Crystal; System; Theory; Remark; ¹⁷O quadrupole coupling C_Q (eQV_zz/h) [MHz]; Electric field gradient asymmetry parameter
amorphous InGaZnO4 (cooled at 3 K/ps); "O atom (bonded to 2 In and 2 Ga; to 1 In and 2 Ga without the defect; 3.53 Å from the defect) at an O vacancy (charge +2; the missing O was bonded to 2 In, 1 Ga and 1 Zn; nearest metals In at 2.0 Å, Zn at 2.1 Å, Ga at 2.3 Å, In at 2.8 Å and In at 2.8 Å)"; r2SCAN meta-GGA; "such values missed their lab check; a learned potential made the glass; includes a lasting rearrangement of the glass"; -2.40; 0.53